PBEsol gives Ge3SnS2Se2 in Cmmm, no. 65 a volume of 21.5 Å³/atom. r²SCAN50 gives RbTaSCl4 in C2, no. 5 ((010)-plane biaxial strain: +1%) a calculated E_g (direct) of 6.380 eV.